{"formula": "underdense amorphous InGaZnO4 of density 4.75 g/cm³", "case": "O atom (bonded to 1 Ga and 2 Zn at 1.77 to 1.90 Å), quenched, defect-free, sample ID 3", "xc": "DFT (r2SCAN)", "remark": "such values missed their lab check; a learned potential made the glass", "¹⁷O quadrupolar coupling constant C_Q [MHz]": 4.75, "asymmetry parameter η of the electric field gradient tensor": 0.55}